Computed values

Nb$_2$RuIrO$_8$ in #44, ε$_{biax}$ = +1% in the (001) plane
functional: MACE-MPA-0 (machine-learned potential)
volume per atom: 12 Å^3/atom